First-principles data

DFT (LDA) run on Hg2SeS (Cm, no. 8) (remark: doubtful: it includes the strain energy of another functional's geometry) finished: E_mix (ref. HgSe and HgS, both P63mc) = 5.255 meV atom⁻¹